r2SCAN+SOC gives IrRhFeSc (space group F-43m) a Fe orbital magnetic moment (spin quantization axis along a) of 0.075 Bohr magnetons, a Rh orbital magnetic moment (spin quantization axis along a) of 0.034 Bohr magnetons and an Ir orbital magnetic moment (spin quantization axis along a) of 0.088 Bohr magnetons.